We ran HSE06 hybrid DFT on BaSrLa2I10 (C2) (remark: doubtful: it includes the strain energy of another functional's geometry) and found that its energy relative to the composition-weighted average of BaLaI5 and SrLaI5 in their C2/c forms is 0.977 meV/atom.